{"compound": "aqueous reaction of the F⁻ ion with B(OH)2-OSi(OH)3 (a cluster representing borosilicate glass) that breaks the B-O bond", "system": "no further explicit waters, etchant at 1 mol/L, associative path", "method": "ωB97M-V/SMD//B3LYP-D4", "remark": "this method missed its lab check; with so few waters the separated reactants lie too high, so the etchant seems too reactive", "electronic complexation energy (reactant complex minus separated reactants) [kJ/mol]": -86.4, "ΔE_elec of TS1 (B-F formation) vs. separated reactants [kJ/mol]": -56.8, "electronic energy of the intermediate (IM, adduct) relative to the separated-reactant asymptote [kJ/mol]": -100.4, "electronic energy of the boron–oxygen bond cleavage transition state (TS2) referenced to the infinitely separated reactants [kJ/mol]": -15.7, "electronic energy of the exit-channel complex relative to the separated-reactant asymptote [kJ/mol]": -53.8}
{"compound": "amorphous GeSe", "system": "reaction Ge-Ge + H2O → Ge-OH + H-Ge of one molecule with one Ge-Ge bond, at one 2.56 Å bond picked as typical, with the attacked Ge bonded to 1 Se and 2 Ge, and the leaving Ge to 1 Se and 3 Ge at angles of 98°, 128° and 132° to the bond, in the product", "method": "r²SCAN+rVV10", "remark": "a learned potential made the glass; the attacked bond doesn't fully break", "attacked-Ge Bader charge [e]": 0.86, "leaving Ge Bader charge [e]": 0.56, "Bader charge q of the O from the incoming molecule [e]": -1.26, "Bader charge on the transferred H atom [e]": -0.31}
{"compound": "β-Si3N4(0001) surface with 6.0 F atoms and 6.0 NH groups per nm²", "system": "etch step (*N)2(*NH)SiF + HF(g) + H2O(g) → (*N)(*NH)SiF2 + *NH + H2O(g) (HF breaking the Si-N back bond (to *N), with H2O as the proton's relay), 1.50 nm² cell", "method": "RPBE//r²SCAN+rVV10", "remark": "not checked against measurements; a better way to the gas may need less", "desorption energy of the gas-phase product [eV]": 0.05}
{"compound": "molybdenum", "space_group": "#229", "system": "decohesion at a (100) layer of zinc atoms substituting for molybdenum, 2.52 Zn per nm² or 1 per 4 primitive cells of the plane, neutral cell, cut between atomic planes 1.58 Å apart", "method": "DFT-r2SCAN", "remark": "not checked against measurements; r2SCAN probably overstates the clean faces' magnetism", "change in the work of rigid separation from the pure host value, per zinc atom [eV]": -2.22, "maximum traction under rigid separation [GPa]": 39.2, "relative change in maximum cleavage stress compared with the pristine crystal [%]": -8.5}
{"compound": "cubic yttrium sesquioxide", "space_group": "#206", "system": "F substituting for O, net spin 1 μB at charge 0 and 0 μB at charge -1, in a metastable form at charge -1", "method": "HISS + one-dimensional multiphonon theory with HSE06 coupling", "remark": "a lower electronic state was found; such values missed their lab check badly, and real capture can be far faster", "electron trapping cross-section at 300 K, direct multiphonon mechanism, trap charge 0 before capture [cm²]": 3.1e-16}
{"compound": "magnesium monoxide", "system": "Zn substituting for Mg, charge +1, spin 1/2, about D2h symmetry, nucleus: Mg with 6 O at 2.06 to 2.23 Å, 2.23 Å from the atom with the most spin, mean of 2 alike", "method": "PBEsol on HSE06 geometries", "remark": "not a gapped ground state in this method", "²⁵Mg quadrupolar coupling constant CQ [MHz]": 4.26, "N↑ − N↓ in the atom's Voronoi cell [electrons]": 0.003}
{"compound": "tetragonal SrTiO3", "space_group": "I4/mcm", "system": "Tc on Ti's site, net spin 1 μB at charge +2 and 2 μB at charge +1", "method": "DFT-HSE06", "remark": "the carrier changes its orbital on the way; depends on the cell's size; may include a distortion of the host itself; such barriers missed their lab check, and real ones can be far lower", "electron capture barrier from Marcus theory (initial charge state +2) [eV]": 0.26, "Marcus hole-capture barrier, q = +1 [eV]": 0.08}
{"compound": "gallium zinc oxide (amorphous, 2 Ga per 1 Zn)", "system": "Ga atom (bonded to 4 O; 3.53 Å from the defect) at interstitial H (charge -1; as H on metal; nearest metals Ga at 1.6 Å, Ga at 3.3 Å, Ga at 3.4 Å, Ga at 3.5 Å and Ga at 3.5 Å)", "method": "HSE06 on r²SCAN geometries", "remark": "such values missed their lab check; a learned potential made the glass; usually not the lowest form at this charge", "⁷¹Ga NMR quadrupolar coupling parameter C_Q [MHz]": -15.1}